Computed values

Crystal, Space group, Functional, Largest atomic magnetic moment [μB], Magnetization [T], Magnitude of the spin polarisation P at the Fermi energy [%], "Lowest energy among non-FM spin configurations, referenced to FM [meV per magnetic atom]"
tetragonal C3 Fe1 Th1 Y2, P4/mmm, r2SCAN, 2.11, 0.00, 0.00, -6